α-quartz silica (P3121) by DFT (LDA) (remark: doubtful: it includes the strain energy of another functional's geometry) → ΔEf -3.15 eV/atom; vs expt.: formation enthalpy -910.9 kJ/mol (low quartz (α-quartz), 298 K)
SnGeBi2Te5 (P1), P1 order with 56% unlike pairs by PET-OMAD-S (machine-learned potential) → ΔEf -0.16 eV/atom
orthorhombic ordered Sn0.5Si0.25Ge0.25O2 (Imm2) by DFT-PBEsol → ΔEf -1.93 eV/atom
hexagonal HfSiC2 (P63mc) by DFT (r2SCAN) (remark: doubtful: it includes the strain energy of another functional's geometry) → ΔEf -0.19 eV/atom
ZrPtGeSi (Pm) by DFT (r2SCAN) (remark: doubtful: it includes the strain energy of another functional's geometry) → ΔEf -0.54 eV/atom
Y3Sc4N7 (R-3m), R-3m order with 14% unlike pairs by PET-MAD-S 1.6 (machine-learned potential) → ΔEf -2.07 eV/atom
KCu3O2 (R-3m) by MACE-MPA-0 (machine-learned potential) → ΔEf -0.69 eV/atom
monoclinic MoTi2GeSi5 (Cm) by PET-OMat-S (machine-learned potential) → ΔEf -0.38 eV/atom
rhombohedral GeZrO4 (R-3m) by MACE-MPA-0+D3(BJ) (machine-learned potential) (remark: doubtful: it relaxed to a cell whose proportions differ from the given one's by over 8%) → ΔEf -2.41 eV/atom
orthorhombic MnB4 (manganese tetraboride) (Pnnm), ferromagnetic configuration by MS2 (remark: doubtful: it includes the strain energy of another functional's geometry) → ΔEf -0.24 eV/atom
Nb2Ta3 (I4/mmm) by optB88-vdW → ΔEf 0.00 eV/atom
monoclinic ordered CdS0.5Se0.25Te0.25 (Pm) by r²SCAN+rVV10 → ΔEf -0.58 eV/atom
tetragonal SbScO3 (P4mm) by rev-vdW-DF2 → ΔEf -2.42 eV/atom
tetragonal NiIrSi2 (P4mm) by DFT-PBEsol → ΔEf -0.56 eV/atom
trigonal WTaS2Se2 (P3m1) by PBE+D3(BJ) → ΔEf -0.86 eV/atom
Cu2HgBr4 (I-42m) by rSCAN (remark: doubtful: it includes the strain energy of another functional's geometry) → ΔEf -0.55 eV/atom
Zr5Se6Te4 (P3m1) by DFT-PBE (remark: doubtful: it includes the strain energy of another functional's geometry) → ΔEf -1.24 eV/atom
trigonal ordered CuIn0.25Ga0.75O2 (P-3m1) by optB88-vdW (remark: doubtful: it includes the strain energy of another functional's geometry) → ΔEf -1.44 eV/atom
In3Ag5O4 (Cm) by MACE-MPA-0 (machine-learned potential) (remark: doubtful: it relaxed to a cell whose proportions differ from the given one's by over 8%) → ΔEf -0.35 eV/atom
ScLa2InO6 (R3) by DFT-PBE → ΔEf -3.01 eV/atom
orthorhombic VScB4 (Pmmm) by optB88-vdW (remark: doubtful: it includes the strain energy of another functional's geometry) → ΔEf -0.86 eV/atom
tetragonal Cd2ZnBaO4 (P4/mmm) by MACE-MPA-0 (machine-learned potential) → ΔEf -1.23 eV/atom
YNbFe4 (F-43m) by DFT (LDA) (remark: doubtful: it includes the strain energy of another functional's geometry) → ΔEf -0.09 eV/atom
monoclinic ordered HgS0.6Se0.4 (Cm) by AM05 (remark: doubtful: it includes the strain energy of another functional's geometry) → ΔEf -0.28 eV/atom
orthorhombic MnGd4NaO8 (Cmmm) by PBE+U → ΔEf -3.08 eV/atom
Na2CdGeO4 (Pmm2) by SCAN (remark: doubtful: it includes the strain energy of another functional's geometry) → ΔEf -1.56 eV/atom
tetragonal AlRuBi2O6 (P4/mmm) by SevenNet-l3i5 (machine-learned potential) → ΔEf -1.32 eV/atom
tetragonal SnHf3O8 (P-4m2) by DFT (r2SCAN) → ΔEf -3.34 eV/atom
orthorhombic CoCu3 (Pmm2) by DFT-PBE (remark: doubtful: it includes the strain energy of another functional's geometry) → ΔEf 0.16 eV/atom
monoclinic ordered Mg0.5Zn0.5O (Cm) by DFT-PBE → ΔEf -2.01 eV/atom
monoclinic Nb2TaNa3O9 (Cm) by DFT-PBEsol → ΔEf -2.63 eV/atom
rhombohedral ordered CoPS1.5Se1.5 (R3) by rev-vdW-DF2 → ΔEf -0.29 eV/atom